Task: estimate the PBE0-D3(BJ)/SMD//B3LYP-D4 result for the aqueous cleavage of the Si-N bond of Si(OH)3-NH2 (a cluster model of silicon nitride) by HF2⁻ with NH4⁺ (3 further explicit waters, etchant at 1 mol/L, its parts already together, associative path) (remark: this method missed its lab check; the change with temperature is unreliable; ωB97M-V's Si-N barriers are far below those from measured etch rates).
Answer: base-10 logarithm of the per-bond Eyring rate in s⁻¹ at 80 °C and a pre-associated etchant concentration of 1 mol L⁻¹ 8.5

Q: What does LC-ωPBE-D3(BJ)/SMD//B3LYP-D4 give for the SiON wet-etch step in which F⁻ cleaves the Si-O bond of the model cluster Si(NHSiH<sub>3</sub>)(OSiH<sub>3</sub>)(OH)-OSiH<sub>3</sub> in water (3 added explicit waters, c(etchant) = 1 mol/L, along the associative path) (remark: this method missed its lab check; the change with temperature is unreliable)?
A: The log10 k (Eyring, per bond, k in s⁻¹, 80 °C, 1 M etchant) is -0.5.

Task: estimate the PBE0-D3(BJ)/SMD//B3LYP-D4 result for the reaction in water of the HF<sub>2</sub>⁻ anion with the silicon nitride model compound Si(NH<sub>2</sub>)<sub>2</sub>F-NHSiH<sub>3</sub> to break the Si–N bond (6 added explicit waters, c(etchant) = 1 mol/L, along the associative path) (remark: this method missed its lab check; the change with temperature is unreliable; probably overstates the barrier, as another protonated group would leave first; ωB97M-V's Si-N barriers are far below those from measured etch rates).
Answer: log10 k (Eyring, per bond, k in s⁻¹, 80 °C, 1 M etchant) 5.6

Task: estimate the r²SCAN-D4/SMD//B3LYP-D4 result for H<sub>2</sub>O<sub>2</sub>-mediated Si–O bond scission in the SiO<sub>2</sub> model cluster Si(OH)<sub>2</sub>F-OSiH<sub>3</sub> in water without cleavage of the etchant's O–O bond (3 added explicit waters, c(etchant) = 1 mol/L, along the associative path) (remark: this method missed its lab check; the change with temperature is unreliable).
Answer: log10 k (Eyring, per bond, k in s⁻¹, 80 °C, 1 M etchant) 0.8